DFT results

* titanium disilicide (TiSi2) (Cmcm, no. 63), stoichiometric crystal: RPBE + transition-state theory with r2SCAN vibrations (remark: the same calculation in r2SCAN missed its lab check on diffusion in compounds; leaves out a mechanism that could be faster; a lower path may exist) Arrhenius activation energy at 300 °C of the net-transport (not tracer) diffusivity of Ti (along b) 4.61 eV, log10 of the net-transport (not tracer) diffusivity of Ti in cm²/s at 100 °C (along b) -60.3, log10 of the net-transport (not tracer) diffusivity of Ti in cm²/s at 300 °C (along b) -38.5, log10 of the net-transport (not tracer) diffusivity of Ti in cm²/s at 400 °C (along b) -32.5
* titanium monosilicide (TiSi) (Pnma, no. 62), 0.2 at.% excess Si: r2SCAN + transition-state theory with r2SCAN vibrations (remark: this method missed its lab check on diffusion in compounds; leaves out a mechanism that could be faster; a lower path may exist) Arrhenius activation energy at 300 °C of the net-transport (not tracer) diffusivity of Ti (along c) 2.93 eV, log10 of the net-transport (not tracer) diffusivity of Ti in cm²/s at 100 °C (along c) -44.3, log10 of the net-transport (not tracer) diffusivity of Ti in cm²/s at 300 °C (along c) -30.5, log10 of the net-transport (not tracer) diffusivity of Ti in cm²/s at 400 °C (along c) -26.7, prefactor of the net-transport (not tracer) diffusivity of Ti (along c) 2e-05 cm²/s, activation volume of the net-transport (not tracer) diffusivity of Ti (along c) 1.46 atomic volumes